First-principles data

According to r2SCAN+rVV10, the BaSnF6(11-20)/CaCd2P2(0001) interface has an interface separation energy of 0.323 J/m^2, a shortest interatomic distance across the interface of 2.44 angstrom and an interface dipole barrier of -0.134 eV.
At the r2SCAN+rVV10 with HSE06 band edges level, Al(111) on a BaAl2O4(0001) substrate (remark: this method failed a lab check: a barrier's change between two metals on one substrate) shows an electron injection barrier of 0.613 eV and a hole injection barrier of 5.02 eV.
According to r2SCAN+rVV10, LuNiBC [P4/nmm] has a magnetic moment of 0.0 μB per atom.
At the a dielectric-dependent hybrid + spin-orbit coupling level, a β-Ga2O3/β-Ga1.25Al0.75O3 heterostructure, pseudomorphic on β-Ga2O3(010) shows a CBO (β-Ga1.25Al0.75O3 relative to β-Ga2O3) of 0.748 eV, a calculated band gap Eg of β-Ga2O3 of 5.04 eV and a calculated band gap Eg of β-Ga1.25Al0.75O3 of 5.78 eV.
According to r2SCAN+rVV10, the Rh2O3(100)/triclinic HfZrO4(001) [baddeleyite (001)] interface has an interface separation energy of 2.75 J/m^2, a shortest interatomic distance across the interface of 1.98 angstrom and an interface dipole barrier of -0.247 eV.
According to r2SCAN+rVV10 with HSE06 band edges, a Lu2Sn2O7(110)/GeS(001) heterostructure has a VBO (Lu2Sn2O7 relative to GeS) of -3.23 eV and a CBO (Lu2Sn2O7 relative to GeS) of -0.470 eV.
According to r2SCAN+rVV10 with HSE06 band edges, a bilayer with MoTe2 on top of PdSe2 has a CBO (MoTe2 relative to PdSe2) of -0.0801 eV.
At the r2SCAN+rVV10 level, the Pt5Se4(001)/Au(111) interface, coincidence cell 2 shows an interface separation energy of 1.39 J/m^2, a shortest interatomic distance across the interface of 2.63 angstrom and an interfacial contact potential of -0.0301 eV.